diffusion of the pair of substitutional Zn and a vacancy on Si sites along the (131) twin boundary in C54 TiSi2 (with a the shortest axis and c the longest) was studied in r²SCAN (remark: not checked against measurements), where its energy of the defect at the boundary minus that of the same defect in bulk TiSi2 equals -1.62 eV.
Within PBEsol on r2SCAN+rVV10 geometries, a freestanding (111)-oriented nonpolar Pbcn HfO2 thin film with a thickness of 5 cation layers (indexed on a 4.9 × 5.7 × 5.2 Å cell, bare) (remark: not checked against measurements; it may have no barrier to the lower form; only metastable) is found to have a surface energy (mean of both faces) of 1.37 J m-2, a ΔE vs. bulk monoclinic (P21/c) of 544.9 meV per cation and an absolute electrostatic potential energy difference between the vacuum regions on either side of the slab of 0.00 eV.
The reaction GeH3SiH3(g) → GeH3* + SiH3* (dissociative adsorption) at the two atoms of one dimer (bare Ge and bare Ge) on Ge(001)-(2×1) with all other surface sites capped by H (2.56 nm² cell) was studied in transition-state theory on HSE06-D3(BJ)//r2SCAN+rVV10 (remark: r2SCAN+rVV10 missed its lab check on barriers), where its decadic logarithm of the rate per available site in 1/s, from the gas phase over the barrier, at 1 Torr and 300 °C equals 2.6, its decadic logarithm of the rate per available site in 1/s, from the gas phase over the barrier, at 1 Torr and 400 °C equals 2.4, its decadic logarithm of the rate per available site in 1/s, from the gas phase over the barrier, at 1 Torr and 500 °C equals 2.3, its log10 of the rate coefficient in s⁻¹ for crossing the barrier out of the adsorbed state at 300 °C equals 7.9, its log10 of the rate coefficient in s⁻¹ for crossing the barrier out of the adsorbed state at 400 °C equals 8.6 and its log10 of the rate coefficient in s⁻¹ for crossing the barrier out of the adsorbed state at 500 °C equals 9.0.
Within r²SCAN, an O atom (bonded to 3 In at 2.06 to 2.10 Å) in amorphous In-Ga-Zn-O (In:Ga:Zn = 10:1:1) (defect-free, quenched sample 7) (remark: such values missed their lab check; a learned potential made the glass) is found to have a C_Q (e²qQ/h) of ¹⁷O of 4.64 MHz and an EFG asymmetry parameter η of 0.87.
The reaction Hf(OCH3)* + F* + CH3OH(g) → Hf(OCH3)2* + HF(g) at a top Hf atom (originally bonded to 6 F; already out on the surface, 6.3 Å from its lattice site) on F-terminated m-HfO2(-111) (18.3 F nm⁻²) (in a rebuilt form of the surface, 1.31 nm² cell) was studied in rev-vdW-DF2//r2SCAN+rVV10 (remark: not checked against measurements; includes a rearrangement of the surface; the surface has many rebuilt forms, and lower ones may exist; the surface is metastable, as it has a lower form), where its reaction energy of the ligand's uptake equals 0.20 eV.
A defect pair of Hf replacing Al and Zr replacing Al in wurtzite AlN (charge 0, spin 1, about Cs symmetry, nucleus: Al with 4 N at 1.87 to 1.92 Å, 4.67 Å from the atom with the most spin) was studied in HSE06 (remark: the ground state is unsure), where its aluminum-27 nuclear quadrupole coupling eQV_zz/h equals -4.43 MHz, its EFG asymmetry parameter η equals 0.80, its spin density integrated over the atom's Voronoi cell equals 0.010 electrons, its s-projected spin magnetization within the atom's PAW sphere equals 0.002 electrons, its site-projected net spin of p character (PAW sphere) equals 0.001 electrons and its atomic d spin population ρd (PAW sphere) equals 0.002 electrons.
Within ωB97X-D3(BJ), the reactant complex of the gas-phase ligand exchange PtH2(MeCp)(CH3) + AlH3 → PtH3(MeCp) + AlH2(CH3) (singlet) is found to have a scissile Pt–C bond distance of 2.07 Å, a Mayer bond order (MBO) of the Pt–C bond cleaved during the reaction of 0.90, a scissile Al–H bond distance of 1.60 Å, a Mayer bond order (MBO) of the Al–H bond cleaved during the reaction of 0.91, a Pt–H distance (bond formed in the reaction) of 3.30 Å and a Pt-H MBO (bond formed on reaction) of 0.02.
the Ge-Ge bond scission of the Ge model cluster Ge(GeH3)3-GeH3 by H3O⁺-mediated acid hydrolysis in water (3 further explicit waters, etchant at 1 mol/L, direct path with no adduct) was studied in LC-ωPBE-D3(BJ)/SMD//B3LYP-D4 (remark: this method missed its lab check; the change with temperature is unreliable; ωB97M-V's barriers for Ge and SiGe are far above those from measured etch rates), where its log10 of the Eyring rate constant per bond (s⁻¹) at 80 °C and 1 M etchant equals -17.6 and its log10 of the Eyring rate constant per bond (s⁻¹) at 160 °C and 1 M etchant equals -13.6.
Within r2SCAN+rVV10, the Mo monomer at an A step (square microfacet) on Au(111) (remark: this method missed its lab check on barriers; the adatom is metastable, as it's lower once it enters or rearranges the surface) is found to have an upper-terrace diffusion barrier (hopping) of 0.075 eV, a hop barrier for an adatom attached at the step's foot, moving along the step of 0.480 eV, an Ea for step descent by hopping (initial state at the upper step edge) of 0.388 eV, an ESB for a descending hop (descent transition state relative to terrace transition state) of 0.326 eV, an activation energy for step descent via the exchange mechanism, starting at the upper edge of 0.027 eV and an Ehrlich–Schwoebel barrier for exchange (step-descent saddle energy minus terrace saddle energy) of -0.035 eV.
The reaction AlMe2(OiPr) → AlMe(OiPr)* + Me* (dissociative adsorption) on bare ZrO2(-111) (monoclinic) (1.33 nm² cell) was studied in r2SCAN+rVV10, where its Δμ⊥ of the cell (outward), products adsorbed relative to the surface before the step equals 0.01 e Å.
gaseous [ZnCl2]2 (name: zinc dichloride dimer) was studied in G0W0@ωB97X-D3(BJ)//ωB97X-D3(BJ) (remark: not checked against measurements), where its electron binding energy of occupied level 8, numbered downward from the highest with degenerate levels taken together equals 15.0 eV, its electron binding energy of occupied level 9, numbered downward from the highest with degenerate levels taken together equals 15.2 eV, its electron binding energy of occupied level 10, numbered downward from the highest with degenerate levels taken together equals 18.8 eV, its electron binding energy of occupied level 11, numbered downward from the highest with degenerate levels taken together equals 24.7 eV, its electron binding energy of occupied level 12, numbered downward from the highest with degenerate levels taken together equals 25.9 eV and its electron binding energy of occupied level 13, numbered downward from the highest with degenerate levels taken together equals 26.3 eV.
A C atom (in C12H33N4Zr; bonded to 3 H and C; C-C 1.52 Å; one of 3 alike) of reacted Zr(NEtMe)4 (turned into C12H33N4Zr (with H from the slab, on O)) on α-SiO2(0001) (quartz) with 9.7 geminal Si–OH groups per nm² (coverage 0.70 per nm²) was studied in r2SCAN ΔSCF on r2SCAN+rVV10 geometries (remark: not checked against measurements; other products may be lower), where its C 1s BE shift relative to C bonded to 3 H and C in isolated gas-phase TEMAZ equals -0.05 eV.
Within r2SCAN ΔSCF on r2SCAN+rVV10 geometries, a Si atom (in ClSi; bonded to Cl, and to 4 W of the surface) of reacted SiCl2 (split into ClSi (on W) and Cl (on W)) on clean (110) surface of tungsten (coverage 0.88 per nm²) (remark: its lab check passed, but had no case like this; other products may be lower) is found to have an EB(Si 2p3/2) (EF = 0, calibrated to one experimental line) of 99.27 eV.
titanium-doped Hf0.5Zr0.5O2 in the polar Pca2_1 phase, Ti on 12.5% of cation sites ((111) film at -2% biaxial strain, one quasi-random Hf14Zr14Ti4O64 cell) was studied in r2SCAN+rVV10, where its crystal volume per cation-sublattice site equals 32.11 Å^3, its average polar anion displacement relative to the fluorite structure equals 0.301 Å and its σin-plane, mean (+ tensile, − compressive) equals -8.2 GPa.
An O atom (bonded to 2 Hf at 2.00 to 2.09 Å and 1 Ti at 2.02 Å; 2.7 Å from the defect's centre; 2.0 Å into the monoclinic HfO2(010) from the electrode's outer plane) at an O vacancy (2.2 Å into the monoclinic HfO2(010) from the electrode's outer plane) in a stack of TiN(001)/HfO2(010)/TiN(001) heterostructure with HfO2 in the monoclinic phase was studied in LAK ΔSCF on r2SCAN geometries (remark: atoms' shifts narrowly missed their lab check; one small model of the interface; the stack has a lower, rebuilt form; the oxide's binding energies are probably too high), where its O 1s core-electron binding energy (CEBE) from the Fermi level, with one-line calibration to experiment equals 530.70 eV.
the reaction HfH(NH2)CpCl2* → Hf(NH2)CpCl2* + H* on Hf/N-terminated HfN(100) was studied in RPBE//rev-vdW-DF2 (remark: this method puts whole depositions too far uphill), where its ΔrE for separately adsorbed species equals 0.50 eV.
the gas-phase reaction SiClF(CH3)2 + HF → SiClF2CH3 + CH4 was studied in transition-state theory with Eckart tunneling on CCSD(T)//ωB97X-D3(BJ) (remark: the same calculation in ωB97M-V missed its lab check on rates), where its log₁₀[k∞(100 °C)/(cm³ molec⁻¹ s⁻¹)] equals -35.4, its log₁₀[k∞(200 °C)/(cm³ molec⁻¹ s⁻¹)] equals -30.8, its log₁₀[k∞(300 °C)/(cm³ molec⁻¹ s⁻¹)] equals -27.8 and its log₁₀[k∞(400 °C)/(cm³ molec⁻¹ s⁻¹)] equals -25.6.
P42/mnm SnO2 with [Se_O] = 1.7×10²¹ cm⁻³ (3.12% of O sites) (periodic array of neutral dopants, at the undoped r2SCAN lattice, site symmetry m, no spin-orbit coupling) was studied in LAK on r2SCAN geometries (remark: not checked against measurements; another form is close in energy, and other methods may prefer it), where its dopant-induced VB edge shift (host-core reference) equals -0.146 eV, its valence-band-edge spectral weight after doping equals 78 %, its Se character of the VBM equals 2.3 %, its change in CBM energy due to doping, with the host atom cores as reference equals 0.179 eV, its band-unfolding weight of the CBM state equals 94 % and its Se character of the CBM equals 2.8 %.
Within PBEsol, (In, Ta) co-doped SrHfO3 perovskite (1 In and 1 Ta on Hf sites per 8 f.u.) (lowest arrangement found, stress-free, space group P-1, pseudocubic axes a ≤ b ≤ c, single domain at 0 K and fixed strain) (remark: not checked against measurements) is found to have an a-axis relative permittivity between −1 and +1 MV/cm of 34.0, an induced polarization along the a axis at E = 1 MV/cm of 2.92 μC/cm2 and an energy storage density at 1 MV/cm along the a axis of 1.46 J/cm³.
Within HSE06 on r2SCAN geometries, an H atom (of a hydroxyl; nearest O at 0.974 and 2.15 Å; its O has Zn at 2.05 Å (which has 4 O), In at 2.23 Å (6 O), In at 2.27 Å (4 O)) at interstitial H (charge -1; as a hydroxyl; nearest metals In at 2.6 Å, Zn at 2.7 Å, In at 2.7 Å, Zn at 2.9 Å and Zn at 2.9 Å) in indium zinc oxide (amorphous, 1 In per 3 Zn) (remark: such values missed their lab check, which had only other elements; a learned potential made the glass; it may ionize in a larger cell; metals trap two of the electrons, and in HSE06 such forms are almost never as stable as charge +1; includes a lasting rearrangement of the glass) is found to have a ²H QCC (C_Q) of 0.276 MHz and an EFG asymmetry parameter η of 0.02.
Within r²SCAN, an extra Ge atom in amorphous Ti47N33O20 (relaxed from the largest voids, mean over sites) (remark: not checked against measurements; a learned potential made the glass) is found to have a dissolution energy relative to bulk Ge of 1.56 eV.
Within r²SCAN, heavily Mg-doped InAlP2 (P-4m2) with 6.25% substitution on the In sublattice (6.8×10²⁰ cm⁻³) (ordered alloy, periodic array of neutral dopants, at the undoped r2SCAN lattice) (remark: not checked against measurements) is found to have a spin–orbit coupling (SOC) contribution to the depth of EF below the valence band top for the pure host with rigid bands at the same hole density of 0.025 eV.
An O atom (neighbours Ga at 1.92 Å (which has 6 O), Ga at 1.97 Å (5 O), In at 2.06 Å (5 O); 2.52 Å from the defect) at an O vacancy (charge 0; the missing O was bonded to 2 In and 1 Ga; nearest metals Ga at 1.5 Å, In at 1.9 Å, In at 2.4 Å, In at 3.2 Å and Ga at 3.3 Å) in indium gallium oxide (amorphous, 2 In per 1 Ga) (1 eV broadening, energy scale calibrated to ZnO's measured peak) was studied in LAK with a full core hole on r2SCAN geometries (remark: not checked against measurements; a learned potential made the glass), where its σ_peak (O K-edge absorption, 1st of 3 peaks) equals 0.92 Mb, its σ_peak (O K-edge, 2nd of 3 peaks) equals 0.69 Mb and its maximum cross-section of the 3rd of 3 peaks in the O K-edge absorption spectrum equals 0.79 Mb.
Within HSE06, P on Ca's site in CaF2 in Fm-3m (with the pure elements as reservoirs) (remark: not checked against measurements) is found to have a defect formation enthalpy with the Fermi energy at midgap of 8.24 eV, a q minimizing the formation energy E_f(q) at EF = Eg/2 above the VBM of 1 e, a defect formation energy ΔHD,q (q = +3, EF = EV) of -4.72 eV, a defect formation energy ΔHD,q (q = +1, EF = EV) of 3.52 eV, a defect formation energy ΔHD,q (q = 0, EF = EV) of 9.60 eV and a defect formation energy ΔHD,q (q = -1, EF = EV) of 16.02 eV.
Within HSE06+D3(BJ) + transition-state theory with a kT/h prefactor, an Hf2=O• dangling bond near the a-HfO2/1L WS2 interface (1.2 Å into the amorphous HfO2 from interface 1, total charge 0, reaction: O-H + H′2 → O-H′ + HH′) (remark: one path at one site in one model; not checked against measurements) is found to have an order of magnitude, log10(k/s⁻¹), of the forward rate with zero-point vibrational energy correction at 125 °C of -2.8, an order of magnitude, log10(k/s⁻¹), of the forward rate with zero-point vibrational energy correction at 400 °C of 3.8, a zero-point-corrected log10 of the reverse reaction rate in s⁻¹ at 125 °C of -2.8 and a zero-point-corrected log10 of the reverse reaction rate in s⁻¹ at 400 °C of 3.8.
Within HSE06 at r2SCAN's lattice, a defect pair of a native O interstitial and a native O interstitial in cubic Y2O3 (charge 0, C1 symmetry, local vibrational mode: the highest of 2, mainly a stretch of O-O) (remark: its lab check passed, but had no case like this) is found to have a harmonic vibrational frequency of 1026 cm-1.
Within r2SCAN+rVV10, polar orthorhombic (Pca21) Hf0.5Zr0.5O2 with Y on 6.25% of the cation sites and P on 6.25% of the cation sites (stress-free, one quasi-random Hf14Zr14Y2P2O64 cell, single domain, axis 1 the long one and 3 along the polarization as counted from fluorite) (remark: functionals disagree widely) is found to have a clamped-ion piezoelectric stress constant e33 of 0.51 C m⁻² and an internal-strain term of e33 of -1.30 C m⁻².
The open step along [11-2] on the (111) surface of NiSi2 (fluorite structure, unreconstructed, terrace ending in a whole Si-Ni-Si layer, one layer high, from the vicinal (375) surface with terraces 9.5 Å wide, second lowest-energy edge termination in PBEsol at midway chemical potentials, whose least coordinated atom is Si with 5 neighbours, stoichiometric, for the Ni atom with 5 neighbours within 2.80 Å) was studied in PBEsol, where its outward relaxation perpendicular to the vicinal surface relative to the bulk-terminated position equals -0.20 Å, its average bond length change relative to bulk equals -2.7 % and its occupied d-band center relative to the Fermi level equals -2.49 eV.
Within r2SCAN+rVV10//rev-vdW-DF2, the reaction Pt(MeCp)* → Pt(cyclo[C(CH2)CHCHCHCH])* + H* on Pt(111) (remark: the same calculation in rev-vdW-DF2 missed its lab check; the barrier may be too low, as DFT didn't follow the whole path) is found to have a forward activation barrier from the adsorbed reactant of 0.82 eV.
Within r2SCAN+rVV10//rev-vdW-DF2, the reaction Al(CH2CHCH2)Cl* → Al(CH2CHCH2)* + Cl* on Al-terminated NiAl(100) (remark: this method puts whole depositions too far uphill) is found to have a ΔrE for separately adsorbed species of -0.24 eV.
Within LAK on r2SCAN geometries, an O atom (bonded to 3 In and 1 Zn; 2.63 Å from the defect) at an O vacancy holding two H (charge +2; as one H on metal and a hydroxyl; the missing O was bonded to 3 In and 1 Zn; nearest metals In at 2.1 Å, In at 2.2 Å, Zn at 2.7 Å, In at 2.7 Å and Zn at 2.9 Å) in amorphous In-Ga-Zn oxide (In:Ga:Zn = 3:1:1) (remark: such values missed their lab check; a learned potential made the glass) is found to have a C_Q (e²qQ/h) of ¹⁷O of 0.75 MHz.
Within PBEsol on r2SCAN geometries, an extra Mo atom in densified amorphous SiO2 (charge 0, mean over cells) (remark: not checked against measurements; the glass is a bond-switching model) is found to have an energy barrier to migrate 10 Å from the most stable site of 2.22 eV.